Calculations on the complex formed by a phosphorus vacancy and a selenium-for-phosphorus substitution in zinc blende indium phosphide (charge +1, spin 1/2, about C1 symmetry, nucleus: P with 4 In at 2.55 to 2.56 Å, 2.56 Å from the atom with the most spin) with HSE06 hybrid DFT (remark: this charge is never the stable one; the isotropic part lacks core polarization) yield a principal ³¹P hyperfine value (smallest in size) of 88.8 MHz, a principal ³¹P hyperfine value (middle in size) of 90.2 MHz and a principal ³¹P hyperfine value (largest in size) of 137 MHz.